1. NV defect (q = −1) in 3C-SiC with strain components of +1.45%, +1.45% and −1.1%: VASP (PBE, k-mesh) zero-phonon line 0.7769 eV, total HR factor (S) 0.932, radiative decay lifetime 161 ns
2. YPt (space group Pm-3m), (211) surface: PBE surface formation energy 1.09 J/m^2
3. Be ZIF with Cl at position 2 and N at 4 and 5: r2SCAN-D4 bulk modulus 16.9 GPa, D$_i$ 8.87 Å
4. NaNb$_2$Se$_4$ (space group P$\bar{3}$m1): r2SCAN mass density 5.73 g cm⁻³, cohesive energy (E$_{coh}$) 4.54 eV atom⁻¹, N(E$_F$) 0.45 per eV per atom
5. KAs$_4$O$_6$I (space group P6/mmm): vdW-DF3-opt2 mass density 4.21 g cm⁻³, decomposition energy ΔE$_d$ (compound minus competing phases) -43 meV per atom
6. CuAlTeSe (space group I2$_1$2$_1$2$_1$), (1 0 1) face: HSE06, with the vacuum from r2SCAN+rVV10 ionization energy (HSE06) 5.67 eV, electron affinity χ of the lowest-energy surface calculated with HSE06 3.74 eV
7. Tl$_3$AsS$_4$ fangite: r2SCAN+rVV10 net magnetization 0.00 μB/atom
8. O dopant in Al$_{24}$Ga$_{24}$N$_{48}$: HSE (32% exact exchange) E − E(unstrained binaries) 11 meV per cation